First-principles data

Compound; Space group; Case; Functional; Ionisation energy [eV]
half-Heusler ZrNiGe(110); F-43m; 4.1 Å film; r2SCAN; 3.94
InSbS; C2/m; 2D slab, 4 layers; LDA; 5.23